{"formula": "Pd-Cu-Au-Zn compound Pd6Cu2AuZn3", "sg": "#65", "xc": "AM05", "remark": "doubtful: it includes the strain energy of another functional's geometry", "formation energy [eV/atom]": -0.36}
{"formula": "FeCo3B2", "sg": "Fmm2", "xc": "SCAN", "remark": "doubtful: it includes the strain energy of another functional's geometry", "energy of mixing from Fe2B and Co2B in the I4/mcm structure [meV/atom]": -22.22}
{"formula": "AuAlS2 (gold aluminum sulfide)", "sg": "#13", "xc": "N12", "hole mass (harmonic mean over directions) [m_e]": 0.381, "shear modulus (Hill average) [GPa]": 38.01, "Young's modulus (Hill average) [GPa]": 99.44, "Poisson's ratio (Hill average)": 0.308, "longitudinal speed of sound in a polycrystal [km/s]": 4.558}
{"formula": "Zn3Hg3Se2S4", "sg": "#8", "xc": "HSE06", "formation energy [eV/atom]": -0.58}
{"formula": "Mo2Sn2PtS10 (molybdenum tin platinum sulfide)", "sg": "#164", "xc": "rVV10", "density of states within about 0.4 eV of the Fermi level [states/eV per atom]": 0.339, "spin polarisation near the Fermi level [%]": -0.83, "shear modulus (Hill average) [GPa]": 27.26, "Young's modulus (Hill average) [GPa]": 68.13, "elastic constant C11 [GPa]": 144.0, "elastic constant C12 [GPa]": 37.59}
{"formula": "InAlNSb", "sg": "#17", "xc": "MACE-MPA-0 (machine-learned potential)", "formation energy [eV/atom]": -0.17}
{"formula": "InGaAl3As5 (indium gallium aluminum arsenide)", "sg": "#44", "xc": "r2SCAN", "lowest optical phonon at the zone centre (negative if imaginary) [cm⁻¹]": 54.46, "mean electronic relative permittivity": 9.474, "long-wavelength refractive index (mean over directions)": 3.078}
{"formula": "Rb4Ta3NbO12 (rubidium tantalum niobium oxide)", "sg": "#229", "xc": "r2SCAN+D3(BJ)", "formation energy [eV/atom]": -2.83}
{"formula": "CsKAg2Te2", "sg": "P-3m1", "xc": "r2SCAN", "elastic constant C13 [GPa]": 11.38, "elastic constant C33 [GPa]": 26.83, "elastic constant C44 [GPa]": 12.18, "Poisson's ratio (Hill average)": 0.254, "longitudinal speed of sound in a polycrystal [km/s]": 2.988, "transverse speed of sound in a polycrystal [km/s]": 1.716}
{"formula": "Au3SF2", "sg": "#71", "case": "+0.8% axial strain in the [100] direction", "xc": "r2SCAN+D3(BJ)", "lattice constant a [Å]": 3.563, "lattice constant b [Å]": 4.688, "lattice constant c [Å]": 11.97, "density [g/cm³]": 10.98, "mean distance to the nearest neighbour [Å]": 2.269, "shortest distance from S to its first shell of neighbours [Å]": 2.344}
{"formula": "Mg3FeO4 (magnesium iron oxide)", "sg": "#221", "xc": "LDA", "remark": "not the ground state", "volume [Å³/atom]": 9.1}
{"formula": "ordered In0.5Al0.5N", "sg": "#160", "case": "-0.8% (10-10) biaxial strain", "xc": "PBEsol+D3", "calculated band gap [eV]": 0.96, "lab value": "In0.5Al0.5N (alloy, wurtzite, P63mc): optical gap 2.56 eV (film, sputtered on sapphire, degenerate n-type 10^20-10^21 cm-3, Burstein-Moss shifted)"}
{"formula": "VGe (vanadium germanide)", "sg": "#198", "xc": "PBEsol+DMFT", "largest lasting moment of a d shell in the paramagnet [μB]": 0.199, "largest instantaneous moment of a d shell [μB]": 1.911, "mass enhancement of the quasiparticles": 1.293}
{"formula": "In2GaAl2P5 (indium gallium aluminum phosphide)", "sg": "#119", "xc": "PBEsol", "lowest optical phonon at the zone centre (negative if imaginary) [cm⁻¹]": 58.22, "mean electronic relative permittivity": 9.816, "long-wavelength refractive index (mean over directions)": 3.133}
{"formula": "TaWV2S8 (tantalum tungsten vanadium sulfide)", "sg": "#156", "xc": "r2SCAN+D3(BJ)", "lowest optical phonon at the zone centre (negative if imaginary) [cm⁻¹]": 18.02}
{"formula": "B6P2AsSb3", "sg": "#156", "xc": "HISS", "volume [Å³/atom]": 14.8}
{"formula": "HfNiP", "sg": "P-6m2", "case": "+2.4% biaxial strain in the (0001) plane", "xc": "PBEsol+DMFT", "calculated band gap [eV]": 0.00}
{"formula": "ordered CdS0.25Se0.75", "sg": "#160", "case": "+2% biaxial strain in (0001), no Poisson relaxation", "xc": "PET-OMat-S (machine-learned potential)", "energy relative to the unstrained cell [meV/atom]": 7.433, "mean in-plane stress, positive in tension [GPa]": 1.969}
{"formula": "WInO4 (tungsten indium oxide)", "sg": "#65", "case": "+2% (001) biaxial strain", "xc": "PBEsol", "volume [Å³/atom]": 12.3}
{"formula": "Mn-Sn compound MnSn", "sg": "#198", "xc": "r2SCAN", "remark": "without LO-TO splitting", "highest zone-center phonon frequency [cm-1]": 187}
{"formula": "Ta-W compound TaW4", "sg": "#166", "xc": "PET-OMAD-S (machine-learned potential)", "remark": "without LO-TO splitting", "highest zone-center phonon frequency [cm-1]": 191}
{"formula": "Ag3GaP2O8", "sg": "#12", "xc": "MACE-MPA-0 (machine-learned potential)", "remark": "without LO-TO splitting", "highest zone-center phonon frequency [cm-1]": 1053}
{"formula": "ordered Cd0.4Zn0.6Se", "sg": "#44", "xc": "r2SCAN", "remark": "without LO-TO splitting", "highest zone-center phonon frequency [cm-1]": 221}
{"formula": "AuCu2In", "sg": "P4/mmm", "xc": "r2SCAN", "volume [Å³/atom]": 15.3}
{"formula": "Mg2AlNbO6 (magnesium aluminum niobium oxide)", "sg": "#225", "xc": "SevenNet-0 (machine-learned potential)", "formation energy [eV/atom]": -2.36}
{"formula": "ZrTeSeCl2", "sg": "#8", "xc": "r2SCAN+D3(BJ)", "density [g/cm³]": 4.558, "mean distance to the nearest neighbour [Å]": 2.538, "lattice constant a [Å]": 6.567, "lattice constant b [Å]": 12.49, "lattice constant c [Å]": 7.076, "β of the conventional cell [°]": 112.2}
{"formula": "wurtzite MgSe", "sg": "P63mc", "case": "+0.75% biaxial strain in the (11-20) plane", "xc": "r2SCAN", "calculated band gap [eV]": 3.34, "lab value": "unstrained MgSe (zinc blende, F-43m): band gap 4.05 eV (300 K)"}
{"formula": "ScInAl2N4 (scandium indium aluminum nitride)", "sg": "#115", "case": "under 15 GPa", "xc": "vdW-DF-cx", "calculated band gap [eV]": 2.39}
{"formula": "Y2S2Se", "sg": "#71", "case": "shear strain of +4.5% between the [010] and [100] directions", "xc": "DD-r2SCANH", "calculated band gap [eV]": 3.12}
{"formula": "chalcopyrite zinc silicon nitride", "case": "+3% biaxial strain in (110), no Poisson relaxation", "xc": "r2SCAN0", "calculated band gap [eV]": 5.30}
{"formula": "Zr4N (zirconium nitride)", "sg": "#65", "xc": "PBEsol", "lowest optical phonon at the zone centre (negative if imaginary) [cm⁻¹]": 34.47}
{"formula": "InAl5As3P3", "sg": "#156", "case": "-1% (0001) biaxial strain", "xc": "r2SCAN", "remark": "without LO-TO splitting", "highest zone-center phonon frequency [cm-1]": 468}